Relaxed structures from a DFT study of Ge on Se's site in MgZnSe2 (P-4m2)

They can include metastable forms and reference structures, such as a clean host or a free molecule. Learned potentials proposed many of the starting structures, and made any amorphous part.

A periodic cell (GeMg12Se23Zn12, charge +3, net moment 1 μB), relaxed in r2SCAN+rVV10:
48
Lattice="-4.0806 -8.1612 -5.8158 4.0806 -8.1612 5.8158 -8.1612 4.0806 5.8158" pbc="T T T"
Ge -4.04 -7.005 -3.092
Zn -6.784 -5.905 -2.62
Se -5.962 -8.09 -1.758
Se -2.146 -8.127 -1.697
Se -2.062 -12.248 -1.545
Se -6.135 -3.962 -1.495
Se -1.996 -3.925 -1.471
Mg -8.135 -8.118 0.012
Mg -4.069 -4.1 0.006
Mg -8.182 -4.01 0.048
Mg -4.084 -8.114 0.101
Mg 0.028 -8.12 0.086
Se -4.108 -10.183 1.503
Se -8.075 -6.085 1.498
Se -4.051 -6.083 1.544
Se -0.005 -6.072 1.519
Se 0.044 -2.096 1.526
Se -4.069 -2.034 1.478
Se -8.062 -1.944 1.495
Se -0.036 -10.194 1.569
Zn -10.117 -6.249 2.783
Zn -2.054 -2.186 2.777
Zn -6.139 -10.182 2.883
Zn -2.117 -10.101 2.89
Zn -6.064 -6.089 2.926
Zn -2.016 -6.083 2.927
Zn -6.031 -2.013 2.913
Zn -9.605 -1.826 3.241
Se -6.017 0.054 4.238
Se -6.105 -12.179 4.311
Se -6.053 -8.156 4.268
Se -2.027 -8.112 4.275
Se 2.052 -8.068 4.298
Se -6.196 -4.046 4.277
Se -2.081 -4.049 4.286
Mg -8.129 -7.77 5.534
Mg -8.154 3.929 5.747
Mg -0.001 -8.168 5.782
Mg -4.038 -8.042 5.81
Mg -4.134 -4.025 5.781
Mg -0.039 -4.007 5.767
Mg -8.037 0 5.782
Se -0.13 -6.076 7.248
Se -4.116 -6.033 7.335
Se -4.054 -1.991 7.3
Zn -6.105 -5.992 8.703
Zn -2.126 -6.044 8.722
Zn -6.093 -2.018 8.651

A periodic cell (GeMg12Se23Zn12, charge +4), relaxed in HSE06 with forces of up to 0.12 eV/Å left:
48
Lattice="-4.0806 -8.1612 -5.8158 4.0806 -8.1612 5.8158 -8.1612 4.0806 5.8158" pbc="T T T"
Zn -2.11 -10.188 -2.905
Zn -6.616 -6.128 -2.557
Se -2.179 -12.255 -1.579
Se -6.156 -8.19 -1.5
Se -6.073 -4.079 -1.49
Se -2.079 -8.218 -1.427
Se -2.045 -4.008 -1.408
Mg -4.15 -8.125 0.044
Mg -8.019 -4.187 0.094
Mg -4.083 -4.154 0.096
Mg -0.099 -8.182 0.191
Mg -0.05 -4.052 0.189
Se -4.071 -10.186 1.505
Se -4.167 -2.063 1.538
Se -8.359 -2.015 1.453
Se -0.061 -10.297 1.597
Se -8.192 -6.182 1.607
Se -4.087 -6.163 1.621
Se -0.065 -6.117 1.586
Se -0.068 -1.939 1.594
Zn -6.135 -10.213 2.698
Zn -6.126 -5.838 2.788
Zn 1.971 -10.21 2.917
Zn 1.997 -6.127 2.878
Zn -2.145 -2.059 2.917
Zn -2.121 -10.192 2.952
Zn -2.046 -6.109 3.015
Zn -5.896 -2.033 3.186
Zn -9.754 -2.034 3.46
Se -2.024 -8.178 4.324
Se 1.931 -8.151 4.257
Se -2.106 -4.055 4.316
Se -6.021 -12.104 4.387
Se -6.073 -8.331 4.399
Se -6.251 -4.075 4.414
Se -6.199 0.026 4.406
Mg -8.273 -7.645 5.415
Mg -8.229 3.566 5.41
Mg -4.114 -4.067 5.821
Mg -0.081 -4.029 5.806
Mg -0.019 -8.19 5.859
Mg -3.968 -8.014 5.855
Mg -4.086 -0.028 5.861
Ge -6.513 -10.213 6.049
Se -0.052 -6.09 7.314
Se -4.139 -2.056 7.346
Se -4.135 -6.053 7.407
Zn -2.071 -6.387 8.571

A periodic cell (GeMg12Se23Zn12, charge +3, net moment 1 μB), relaxed in HSE06:
48
Lattice="-4.0806 -8.1612 -5.8158 4.0806 -8.1612 5.8158 -8.1612 4.0806 5.8158" pbc="T T T"
Zn -2.096 -10.14 -2.964
Zn -6.613 -6.122 -2.568
Se -2.239 -12.223 -1.651
Se -2.07 -8.131 -1.575
Se -2.056 -4.11 -1.605
Se -6.098 -8.183 -1.525
Se -6.072 -4.059 -1.53
Mg -4.15 -12.173 0.01
Mg -4.08 -8.107 -0.002
Mg -0.086 -8.127 0.038
Mg -4.025 -4.127 0.001
Mg -0.049 -4.049 -0.013
Mg -8.058 -8.19 0.098
Mg -7.986 -4.095 0.131
Se -4.108 -10.151 1.52
Se -0.091 -10.218 1.512
Se -0.081 -6.075 1.481
Se -4.023 -2.072 1.505
Se -0.026 -1.963 1.471
Se -8.127 -6.151 1.61
Se -4.065 -6.126 1.568
Se -7.812 -2.035 1.583
Zn -6.076 -5.683 2.75
Zn 1.955 -6.113 2.814
Zn -6.111 -10.252 2.85
Zn -2.113 -10.158 2.921
Zn 1.955 -10.237 2.858
Zn -2.026 -2.057 2.879
Zn -2.023 -6.077 2.964
Zn -9.775 -2.054 2.968
Zn -5.867 -2.026 3.088
Se 1.816 -8.158 4.166
Se -2.078 -8.136 4.292
Se -2.065 -4.041 4.303
Se -6.052 0.004 4.449
Se -6.06 -12.124 4.526
Se -6.11 -4.045 4.466
Se -6.119 -8.468 4.644
Mg -8.375 -7.722 5.446
Mg 3.841 -8.426 5.497
Mg -0.08 -8.191 5.844
Mg -4.016 -4.062 5.883
Mg -3.934 -8.115 5.968
Ge -6.815 -10.287 6.198
Se -0.077 -6.085 7.326
Se -4.092 -6.066 7.431
Se -4.083 -2.048 7.413
Zn -2.071 -6.366 8.687

A periodic cell (GeMg12Se23Zn12, charge +2), relaxed in HSE06 with forces of up to 0.14 eV/Å left:
48
Lattice="-4.0806 -8.1612 -5.8158 4.0806 -8.1612 5.8158 -8.1612 4.0806 5.8158" pbc="T T T"
Ge -4.601 -6.054 -2.64
Zn -1.858 -6.125 -2.472
Se -5.937 -7.989 -1.645
Se -2.078 -12.294 -1.53
Se -5.952 -4.19 -1.53
Se -1.933 -8.277 -1.368
Se -1.893 -3.978 -1.341
Mg -8.035 -8.085 -0.08
Mg -8.071 -4.132 0.049
Mg -4.023 -8.22 0.068
Mg -3.982 -4.021 0.124
Se -4.073 -10.296 1.502
Se -8.092 -6.154 1.542
Se -4.086 -6.141 1.496
Se -4.138 -1.935 1.53
Zn -2.318 -14.144 1.607
Se 0.051 -10.318 1.609
Se 0.031 -6.156 1.554
Se -8.277 -2.076 1.582
Se 0.093 -1.966 1.589
Zn -2.048 -1.929 2.808
Zn -2.048 -10.286 2.879
Zn -6.114 -10.199 2.852
Zn -10.085 -6.12 2.936
Zn -6.067 -6.129 2.943
Zn -2.059 -6.143 2.869
Zn -6.18 -2.041 2.93
Se -2.154 -3.999 4.108
Se -2.178 -8.235 4.197
Se -5.993 -12.22 4.277
Se -6.091 -8.212 4.301
Se 2.037 -8.112 4.292
Se -6.114 -4.087 4.297
Se -6.047 0.009 4.306
Mg -8.095 3.735 5.533
Mg -0.132 -8.256 5.628
Mg -8.169 -7.949 5.625
Mg -0.17 -3.969 5.597
Mg -4.064 -4.059 5.776
Mg -4.096 -8.187 5.883
Mg -8.042 -4.153 5.928
Mg -7.989 0.008 5.946
Se -0.483 -6.106 6.931
Se -4.104 -6.089 7.326
Se -4.023 -1.992 7.251
Zn -6.044 -2.038 8.635
Zn -6.055 -6.135 8.766
Zn -2.134 -6.13 8.779

A periodic cell (GeMg12Se23Zn12, charge +1, net moment 3 μB), relaxed in HSE06:
48
Lattice="-4.0806 -8.1612 -5.8158 4.0806 -8.1612 5.8158 -8.1612 4.0806 5.8158" pbc="T T T"
Zn -6.356 -6.101 -2.751
Se -2.065 -12.238 -1.532
Se -6.125 -8.166 -1.503
Se -2.045 -8.173 -1.495
Se -6.12 -4.037 -1.5
Se -2.046 -4.032 -1.49
Mg -4.095 -12.207 -0.005
Mg -8.176 -8.15 0.025
Mg -4.09 -8.132 0.028
Mg 0.011 -8.148 0.03
Mg -8.164 -4.074 0.033
Mg -4.087 -4.075 0.036
Mg 0.012 -4.059 0.031
Se -4.085 -10.183 1.519
Se -8.15 -6.111 1.537
Se -4.08 -6.106 1.541
Se -0.009 -6.104 1.528
Se -8.126 -2.017 1.522
Se -4.086 -2.026 1.531
Se -0.008 -10.196 1.552
Se -0.003 -2.01 1.551
Ge 0.003 -14.26 1.693
Zn -6.122 -10.184 2.891
Zn -2.068 -10.163 2.91
Zn -10.186 -6.114 2.899
Zn -6.111 -6.098 2.923
Zn -2.04 -6.105 2.922
Zn -6.093 -2.026 2.947
Zn -2.061 -2.043 2.911
Zn -9.97 -2.021 3.081
Se -6.089 -12.215 4.291
Se -6.093 -8.158 4.293
Se -2.044 -8.143 4.301
Se 2.014 -8.135 4.289
Se -6.129 -4.068 4.312
Se -2.047 -4.065 4.298
Se -6.125 0.022 4.311
Mg -8.161 -8 5.698
Mg -0.014 -8.164 5.821
Mg -4.07 -8.127 5.828
Mg -4.081 -4.061 5.817
Se -4.084 -6.094 7.344
Se -0.036 -6.101 7.317
Se -4.08 -2.03 7.342
Zn -6.11 -6.094 8.716
Zn -2.064 -6.112 8.738
Zn -6.121 -2.028 8.702
Mg -4.08 -4.202 11.517

A periodic cell (GeMg12Se23Zn12, net moment 2 μB), relaxed in HSE06:
48
Lattice="-4.0806 -8.1612 -5.8158 4.0806 -8.1612 5.8158 -8.1612 4.0806 5.8158" pbc="T T T"
Zn -6.253 -6.107 -3.02
Se -2.063 -12.228 -1.519
Se -6.133 -8.131 -1.537
Se -1.994 -8.139 -1.495
Se -6.148 -4.086 -1.538
Se -2.005 -4.071 -1.491
Mg -8.143 -8.139 0.014
Mg -4.076 -8.135 -0.033
Mg -8.153 -4.066 0.019
Mg -4.089 -4.082 -0.032
Mg 0.017 -4.06 0.035
Se -4.1 -10.173 1.506
Se -8.147 -6.106 1.54
Se -4.082 -6.109 1.51
Se 0.002 -6.109 1.536
Se -8.034 -2.024 1.519
Se -4.046 -2.043 1.506
Se -0.018 -10.201 1.558
Se 0.025 -2.011 1.556
Ge 0.024 -14.261 1.726
Zn -6.123 -10.184 2.908
Zn -2.082 -10.198 2.921
Zn 2.019 -10.207 2.945
Zn -10.172 -6.081 2.936
Zn -6.101 -6.102 2.916
Zn -2.049 -6.107 2.903
Zn 2.04 -6.105 2.911
Zn -10.073 -2.022 2.855
Zn -6.041 -2.027 2.937
Zn -2.034 -2.017 2.92
Se -6.127 -12.211 4.318
Se -6.115 -8.151 4.306
Se -2.065 -8.146 4.285
Se 2.006 -8.14 4.303
Se -6.101 -4.073 4.316
Se -2.051 -4.065 4.287
Se -6.111 0.014 4.325
Mg -0.039 -8.156 5.819
Mg 4.052 -8.207 5.78
Mg -8.177 -8.078 5.771
Mg -4.078 -8.144 5.838
Mg -8.135 -4.076 5.846
Mg -4.068 -4.067 5.834
Mg -0.025 -4.059 5.817
Se -0.145 -6.106 7.311
Se -4.083 -2.023 7.349
Se -4.126 -6.102 7.357
Zn -2.114 -6.108 8.764

A periodic cell (GeMg12Se23Zn12, charge -1, net moment 1 μB), relaxed in HSE06:
48
Lattice="-4.0806 -8.1612 -5.8158 4.0806 -8.1612 5.8158 -8.1612 4.0806 5.8158" pbc="T T T"
Zn -2.055 -10.14 -2.912
Zn -6.071 -6.109 -2.912
Zn -2.082 -6.11 -2.909
Se -2.088 -12.228 -1.593
Se -6.155 -8.18 -1.466
Se -1.975 -8.171 -1.461
Se -6.184 -4.053 -1.457
Se -1.994 -4.052 -1.462
Mg -8.171 -8.163 0.037
Mg -4.066 -8.163 -0.034
Mg -4.084 -4.062 -0.036
Mg -8.208 -4.027 0.052
Mg 0.016 -4.009 0.052
Se -0.015 -10.341 1.476
Se -4.059 -10.208 1.491
Se -8.161 -6.103 1.529
Se -4.061 -6.111 1.486
Se -0.013 -6.127 1.48
Se -4.046 -2.044 1.528
Se 0.009 -1.903 1.485
Ge 0.004 -14.277 1.635
Se -8.114 -2.017 1.585
Zn 2.002 -10.256 2.889
Zn -6.091 -10.212 2.884
Zn -2.032 -10.236 2.911
Zn -6.092 -6.104 2.881
Zn -2.035 -6.127 2.901
Zn 2.005 -6.131 2.889
Zn -6.074 -2.034 2.924
Zn -2.004 -2.01 2.915
Se -6.081 -8.155 4.243
Se 1.975 -8.188 4.232
Se -6.108 -12.254 4.258
Se -2.037 -8.171 4.285
Se -6.092 -4.088 4.311
Se -2.011 -4.08 4.283
Se -6.12 0.007 4.327
Mg -8.196 -12.082 5.688
Mg -8.176 -8.321 5.678
Mg -4.079 -8.196 5.823
Mg -0.002 -8.155 5.832
Mg -4.045 -4.087 5.811
Mg 0.021 -4.118 5.831
Mg -8.121 -4.158 5.86
Se -4.109 -6.134 7.319
Se -4.087 -2.058 7.349
Se -0.033 -6.136 7.359
Zn -2.067 -6.143 8.705

A periodic cell (GeMg12Se23Zn12, charge -2), relaxed in HSE06:
48
Lattice="-4.0806 -8.1612 -5.8158 4.0806 -8.1612 5.8158 -8.1612 4.0806 5.8158" pbc="T T T"
Mg -4.103 -8.154 -5.791
Zn -5.952 -6.107 -3.036
Zn -2.203 -6.116 -3.018
Zn -2.058 -10.156 -2.899
Se -2.05 -12.204 -1.557
Se -6.146 -8.179 -1.475
Se -1.99 -8.164 -1.483
Se -6.184 -4.055 -1.472
Se -2.004 -4.067 -1.487
Mg -4.086 -4.058 -0.061
Mg -4.034 -12.275 0.028
Mg -0.001 -12.247 0.015
Mg -8.157 -8.162 0.026
Mg -4.064 -8.178 -0.037
Mg 0.007 -4.095 0.01
Mg -8.218 -4.023 0.025
Ge 0.012 -14.278 1.405
Se -4.087 -10.203 1.524
Se -0.028 -10.15 1.517
Se -8.163 -6.097 1.517
Se -4.048 -6.107 1.477
Se 0.019 -6.125 1.537
Se 0.008 -2.092 1.522
Se -4.028 -2.047 1.521
Se -8.111 -2.025 1.575
Zn -6.125 -10.216 2.934
Zn -2.042 -10.222 2.933
Zn 1.983 -10.243 2.91
Zn -6.087 -6.107 2.859
Zn -2.034 -6.128 2.91
Zn -6.068 -2.031 2.885
Zn -1.997 -2.021 2.939
Zn 2.046 -6.126 2.966
Se -6.108 -8.121 4.237
Se -6.137 -12.287 4.257
Se -2.055 -8.155 4.314
Se 2.013 -8.204 4.262
Se -6.082 -4.079 4.287
Se -2.018 -4.094 4.314
Se -6.109 -0.008 4.307
Mg -4.121 -8.2 5.827
Mg 0.018 -8.146 5.826
Mg -8.131 -4.069 5.818
Mg -4.06 -4.094 5.828
Se -4.126 -6.14 7.327
Se -0.039 -6.139 7.354
Se -4.093 -2.054 7.352
Zn -2.062 -6.14 8.689

A periodic cell (GeMg12Se23Zn12), relaxed in HSE06:
48
Lattice="-4.0806 -8.1612 -5.8158 4.0806 -8.1612 5.8158 -8.1612 4.0806 5.8158" pbc="T T T"
Ge -4.075 -6.058 -3.973
Zn -2.054 -10.083 -2.902
Zn -6.188 -6.094 -2.826
Zn -1.974 -6.062 -2.784
Se -2.128 -12.229 -1.655
Se -6.166 -8.154 -1.434
Se -1.967 -8.157 -1.414
Se -6.197 -4.045 -1.414
Se -1.99 -4.005 -1.385
Mg -4.073 -8.133 -0.002
Mg -4.103 -4.038 0.026
Mg 0.048 -8.344 0.101
Mg -8.185 -8.131 0.07
Mg -8.224 -4.011 0.092
Mg 0.028 -3.899 0.122
Se -0.035 -6.127 1.432
Se -0.005 -10.59 1.492
Se -4.033 -10.21 1.467
Se -4.076 -6.095 1.517
Se -0.008 -1.668 1.506
Se -8.169 -6.079 1.563
Se -8.115 -1.985 1.607
Se -4.087 -2.012 1.572
Zn -6.056 -10.196 2.837
Zn 1.973 -6.129 2.813
Zn -2.042 -10.27 2.915
Zn -6.098 -6.072 2.904
Zn -2.027 -6.122 2.886
Zn -2.037 -1.962 2.926
Zn -6.104 -2.012 2.997
Se -6.037 -8.163 4.221
Se -2.024 -8.183 4.248
Se 1.927 -8.171 4.184
Se -2.007 -4.059 4.246
Se -6.09 -12.206 4.253
Se -6.107 -4.086 4.353
Se -6.137 0.05 4.368
Mg -8.222 -11.965 5.548
Mg -8.176 -8.429 5.496
Mg -4.045 -8.176 5.819
Mg -0.028 -8.159 5.835
Mg -4.026 -4.07 5.803
Mg 0.005 -4.111 5.807
Se -4.088 -6.117 7.321
Se -4.075 -2.046 7.348
Se -0.046 -6.123 7.352
Zn -6.125 -6.202 8.701
Zn -2.069 -6.125 8.73

A periodic cell (GeMg12Se23Zn12, charge +1, net moment 1 μB), relaxed in HSE06:
48
Lattice="-4.0806 -8.1612 -5.8158 4.0806 -8.1612 5.8158 -8.1612 4.0806 5.8158" pbc="T T T"
Ge -4.049 -5.952 -3.799
Zn -6.367 -6.072 -2.925
Se -2.141 -12.237 -1.623
Se -6.109 -8.105 -1.534
Se -6.148 -4.074 -1.483
Se -1.965 -8.162 -1.427
Se -1.972 -4.012 -1.379
Mg -8.133 -8.121 0.019
Mg -4.067 -8.121 -0.004
Mg -4.086 -4.061 0.035
Mg 0.051 -8.296 0.102
Mg -8.167 -4.053 0.077
Mg 0.06 -3.984 0.124
Se -4.068 -10.189 1.478
Se -4.083 -6.106 1.528
Se -0.022 -6.146 1.486
Se -0.006 -10.499 1.569
Se -8.14 -6.104 1.558
Se -8.078 -2.009 1.573
Se -4.092 -2.02 1.551
Se 0.012 -1.806 1.559
Zn 2.06 -10.253 2.936
Zn -6.092 -10.186 2.851
Zn -2.09 -10.227 2.925
Zn -6.092 -6.086 2.927
Zn -2.041 -6.114 2.896
Zn -10.167 -6.032 2.923
Zn -2.064 -1.99 2.918
Zn -6.085 -2.023 2.999
Zn -10.005 -1.986 3.057
Se 1.937 -8.138 4.228
Se -2.043 -4.053 4.248
Se -6.086 -12.184 4.298
Se -6.06 -8.177 4.272
Se -2.054 -8.169 4.259
Se -6.116 -4.09 4.352
Se -6.114 0.039 4.36
Mg -8.209 -8.141 5.515
Mg -4.05 -8.156 5.846
Mg -0.058 -8.173 5.825
Mg -4.047 -4.069 5.811
Mg -0.04 -4.064 5.794
Se -4.107 -6.1 7.347
Se -0.149 -6.104 7.298
Se -4.064 -2.024 7.323
Zn -6.14 -2.037 8.63
Zn -2.114 -6.115 8.771
Mg -4.14 -4.114 11.39

A periodic cell (GeMg12Se23Zn12, charge +4), relaxed in DD-RSH-CAM with forces of up to 0.10 eV/Å left:
48
Lattice="-4.0806 -8.1612 -5.8158 4.0806 -8.1612 5.8158 -8.1612 4.0806 5.8158" pbc="T T T"
Zn -2.113 -10.188 -2.905
Zn -6.592 -6.128 -2.574
Se -2.177 -12.256 -1.563
Se -6.157 -8.191 -1.483
Se -6.071 -4.079 -1.472
Se -2.078 -8.224 -1.411
Se -2.044 -4.002 -1.392
Mg -4.149 -8.126 0.042
Mg -8.016 -4.187 0.095
Mg -4.08 -4.15 0.096
Mg -0.099 -8.185 0.19
Mg -0.049 -4.05 0.187
Se -8.367 -2.014 1.433
Se -4.065 -10.187 1.485
Se -4.174 -2.063 1.525
Se -0.064 -10.295 1.583
Se -8.192 -6.182 1.593
Se -4.084 -6.162 1.602
Se -0.067 -6.117 1.566
Se -0.069 -1.942 1.58
Zn -6.131 -10.213 2.689
Zn -6.122 -5.851 2.794
Zn 1.966 -10.209 2.917
Zn 1.993 -6.127 2.877
Zn -2.148 -2.058 2.917
Zn -2.121 -10.193 2.955
Zn -2.046 -6.109 3.013
Zn -5.911 -2.033 3.18
Zn -9.757 -2.034 3.461
Se -2.021 -8.177 4.34
Se 1.934 -8.15 4.273
Se -2.107 -4.054 4.332
Se -6.022 -12.097 4.403
Se -6.075 -8.339 4.414
Se -6.252 -4.082 4.428
Se -6.199 0.035 4.419
Mg -8.276 -7.649 5.421
Mg -8.231 3.571 5.417
Mg -4.116 -4.07 5.82
Mg -0.08 -4.032 5.806
Mg -0.017 -8.191 5.86
Mg -3.965 -8.012 5.854
Mg -4.089 -0.029 5.863
Ge -6.52 -10.212 6.052
Se -0.042 -6.092 7.296
Se -4.142 -2.058 7.331
Se -4.138 -6.054 7.394
Zn -2.066 -6.375 8.571

A periodic cell (GeMg12Se23Zn12, charge +3, net moment 1 μB), relaxed in DD-RSH-CAM with forces of up to 0.10 eV/Å left:
48
Lattice="-4.0806 -8.1612 -5.8158 4.0806 -8.1612 5.8158 -8.1612 4.0806 5.8158" pbc="T T T"
Zn -2.099 -10.141 -2.968
Zn -6.594 -6.124 -2.581
Se -2.239 -12.223 -1.637
Se -2.069 -8.14 -1.554
Se -2.053 -4.104 -1.586
Se -6.099 -8.186 -1.507
Se -6.07 -4.059 -1.514
Mg -4.151 -12.175 0.011
Mg -4.079 -8.108 -0.003
Mg -0.085 -8.127 0.038
Mg -4.023 -4.126 0
Mg -0.047 -4.05 -0.013
Mg -8.06 -8.192 0.1
Mg -7.984 -4.093 0.133
Se -4.102 -10.151 1.501
Se -0.094 -10.214 1.497
Se -4.062 -6.126 1.55
Se -0.083 -6.074 1.465
Se -4.024 -2.073 1.49
Se -0.029 -1.967 1.454
Se -8.128 -6.151 1.595
Se -7.82 -2.033 1.571
Zn -6.105 -10.249 2.843
Zn 1.953 -6.113 2.812
Zn -6.073 -5.7 2.758
Zn -2.112 -10.158 2.924
Zn 1.952 -10.236 2.857
Zn -2.028 -2.057 2.881
Zn -2.024 -6.076 2.964
Zn -9.782 -2.056 2.98
Zn -5.869 -2.027 3.092
Se 1.814 -8.156 4.18
Se -2.076 -8.135 4.307
Se -2.067 -4.041 4.32
Se -6.06 -12.12 4.54
Se -6.113 -4.054 4.481
Se -6.051 0.012 4.461
Se -6.123 -8.464 4.653
Mg -8.377 -7.715 5.444
Mg 3.838 -8.432 5.495
Mg -0.079 -8.192 5.845
Mg -4.019 -4.064 5.883
Mg -3.933 -8.114 5.966
Ge -6.82 -10.286 6.183
Se -0.069 -6.086 7.31
Se -4.094 -6.067 7.416
Se -4.083 -2.05 7.4
Zn -2.069 -6.353 8.687

A periodic cell (GeMg12Se23Zn12, charge +2), relaxed in DD-RSH-CAM:
48
Lattice="-4.0806 -8.1612 -5.8158 4.0806 -8.1612 5.8158 -8.1612 4.0806 5.8158" pbc="T T T"
Ge -4.624 -6.057 -2.633
Zn -1.88 -6.126 -2.477
Se -5.934 -7.987 -1.628
Se -2.073 -12.302 -1.5
Se -5.95 -4.196 -1.516
Se -1.92 -8.285 -1.351
Se -1.878 -3.973 -1.325
Mg -8.037 -8.083 -0.079
Mg -4.012 -8.22 0.067
Mg -8.072 -4.132 0.052
Mg -3.972 -4.021 0.119
Se -4.078 -10.301 1.481
Se -8.089 -6.153 1.533
Se -4.077 -6.139 1.477
Se -4.144 -1.933 1.51
Zn -2.322 -14.154 1.574
Se 0.052 -10.312 1.602
Se 0.034 -6.155 1.554
Se -8.285 -2.076 1.573
Se 0.097 -1.969 1.58
Zn -2.052 -1.92 2.798
Zn -2.055 -10.295 2.871
Zn -6.114 -10.203 2.851
Zn -10.084 -6.126 2.943
Zn -6.056 -6.13 2.938
Zn -2.058 -6.144 2.877
Zn -6.184 -2.042 2.93
Se -2.163 -3.988 4.113
Se -2.186 -8.248 4.205
Se -5.992 -12.224 4.289
Se -6.086 -8.212 4.312
Se 2.044 -8.104 4.322
Se -6.119 -4.09 4.311
Se -6.048 0.012 4.318
Mg -8.088 3.736 5.541
Mg -0.139 -8.261 5.619
Mg -8.155 -7.921 5.615
Mg -0.179 -3.967 5.589
Mg -4.068 -4.061 5.776
Mg -4.096 -8.186 5.889
Mg -8.039 -4.147 5.938
Mg -7.984 0.005 5.955
Se -0.493 -6.108 6.898
Se -4.019 -1.991 7.235
Se -4.116 -6.089 7.317
Zn -6.036 -2.037 8.641
Zn -6.06 -6.13 8.776
Zn -2.124 -6.132 8.765

A periodic cell (GeMg12Se23Zn12, charge +1, net moment 3 μB), relaxed in DD-RSH-CAM with forces of up to 0.11 eV/Å left:
48
Lattice="-4.0806 -8.1612 -5.8158 4.0806 -8.1612 5.8158 -8.1612 4.0806 5.8158" pbc="T T T"
Zn -6.371 -6.102 -2.74
Se -2.068 -12.24 -1.517
Se -6.125 -8.169 -1.485
Se -2.044 -8.177 -1.476
Se -6.12 -4.035 -1.483
Se -2.046 -4.029 -1.471
Mg -4.098 -12.207 -0.005
Mg -8.176 -8.151 0.025
Mg -4.09 -8.133 0.029
Mg 0.012 -8.148 0.03
Mg -8.162 -4.074 0.034
Mg -4.088 -4.074 0.037
Mg 0.013 -4.059 0.031
Se -4.084 -10.184 1.503
Se -0.008 -10.193 1.54
Se -8.15 -6.112 1.521
Se -4.08 -6.106 1.526
Se -0.011 -6.104 1.512
Se -8.125 -2.016 1.504
Se -4.086 -2.026 1.516
Se -0.003 -2.014 1.539
Ge 0.003 -14.26 1.668
Zn -6.121 -10.184 2.889
Zn -2.069 -10.163 2.911
Zn -10.185 -6.115 2.901
Zn -6.111 -6.097 2.923
Zn -2.041 -6.104 2.922
Zn -6.093 -2.025 2.947
Zn -2.062 -2.043 2.913
Zn -9.955 -2.02 3.093
Se -6.087 -12.215 4.305
Se -6.091 -8.159 4.307
Se -2.043 -8.143 4.315
Se 2.011 -8.133 4.304
Se -6.129 -4.068 4.327
Se -2.048 -4.065 4.312
Se -6.125 0.023 4.326
Mg -8.161 -7.984 5.689
Mg -0.017 -8.165 5.821
Mg -4.067 -8.125 5.827
Mg -4.081 -4.062 5.816
Se -4.084 -6.094 7.329
Se -0.037 -6.101 7.299
Se -4.081 -2.031 7.326
Zn -6.11 -6.094 8.717
Zn -2.063 -6.112 8.736
Zn -6.123 -2.028 8.699
Mg -4.08 -4.218 11.508

A periodic cell (GeMg12Se23Zn12, net moment 2 μB), relaxed in DD-RSH-CAM:
48
Lattice="-4.0806 -8.1612 -5.8158 4.0806 -8.1612 5.8158 -8.1612 4.0806 5.8158" pbc="T T T"
Zn -6.273 -6.108 -3.012
Se -2.065 -12.228 -1.506
Se -6.133 -8.132 -1.52
Se -1.994 -8.141 -1.477
Se -6.146 -4.086 -1.523
Se -2.005 -4.069 -1.473
Mg -8.143 -8.139 0.015
Mg -4.076 -8.134 -0.032
Mg -8.151 -4.068 0.018
Mg -4.089 -4.083 -0.03
Mg 0.017 -4.062 0.035
Se -4.099 -10.173 1.49
Se -0.019 -10.197 1.544
Se -8.147 -6.106 1.525
Se -4.082 -6.109 1.496
Se 0.002 -6.109 1.522
Se -8.023 -2.024 1.498
Se -4.046 -2.043 1.49
Se 0.024 -2.015 1.542
Ge 0.027 -14.261 1.713
Zn -6.122 -10.184 2.907
Zn -2.082 -10.198 2.921
Zn 2.018 -10.208 2.945
Zn -10.173 -6.081 2.936
Zn -6.101 -6.101 2.915
Zn -2.05 -6.106 2.903
Zn 2.039 -6.105 2.909
Zn -10.052 -2.022 2.866
Zn -6.038 -2.027 2.939
Zn -2.035 -2.017 2.92
Se -6.126 -12.21 4.333
Se -6.114 -8.151 4.32
Se -2.065 -8.146 4.297
Se 2.004 -8.14 4.316
Se -6.101 -4.074 4.331
Se -2.053 -4.065 4.301
Se -6.11 0.014 4.34
Mg -0.041 -8.157 5.818
Mg 4.05 -8.217 5.775
Mg -8.178 -8.067 5.766
Mg -4.076 -8.142 5.836
Mg -8.134 -4.074 5.846
Mg -4.068 -4.067 5.834
Mg -0.027 -4.058 5.815
Se -4.126 -6.102 7.341
Se -0.156 -6.106 7.29
Se -4.083 -2.023 7.334
Zn -2.117 -6.108 8.766

A periodic cell (GeMg12Se23Zn12, charge -1, net moment 1 μB), relaxed in DD-RSH-CAM:
48
Lattice="-4.0806 -8.1612 -5.8158 4.0806 -8.1612 5.8158 -8.1612 4.0806 5.8158" pbc="T T T"
Zn -2.06 -10.137 -2.915
Zn -6.097 -6.11 -2.899
Zn -2.061 -6.108 -2.894
Se -2.09 -12.226 -1.586
Se -6.156 -8.185 -1.444
Se -1.977 -8.177 -1.443
Se -6.183 -4.047 -1.439
Se -1.997 -4.046 -1.44
Mg -8.172 -8.16 0.041
Mg -4.066 -8.162 -0.028
Mg -4.087 -4.063 -0.027
Mg -8.208 -4.032 0.05
Mg 0.018 -4.016 0.05
Se -0.011 -10.329 1.459
Se -4.059 -10.209 1.479
Se -8.164 -6.103 1.519
Se -4.065 -6.112 1.48
Se -0.011 -6.126 1.474
Se -4.05 -2.041 1.518
Se 0.006 -1.915 1.469
Ge 0.002 -14.277 1.634
Se -8.101 -2.016 1.562
Zn 2.004 -10.263 2.884
Zn -6.089 -10.212 2.88
Zn -2.028 -10.24 2.906
Zn -6.096 -6.101 2.88
Zn -2.036 -6.128 2.898
Zn 2.007 -6.132 2.888
Zn -6.075 -2.034 2.93
Zn -2.003 -2.005 2.913
Se -6.074 -8.154 4.248
Se 1.971 -8.191 4.237
Se -6.104 -12.252 4.266
Se -2.036 -8.173 4.292
Se -6.089 -4.089 4.324
Se -2.013 -4.08 4.291
Se -6.118 0.004 4.341
Mg -8.195 -12.093 5.685
Mg -8.171 -8.31 5.673
Mg -4.076 -8.192 5.818
Mg -0.004 -8.158 5.829
Mg -4.044 -4.088 5.811
Mg 0.019 -4.115 5.826
Mg -8.119 -4.149 5.856
Se -4.104 -6.133 7.304
Se -0.051 -6.136 7.337
Se -4.085 -2.059 7.333
Zn -2.07 -6.144 8.711
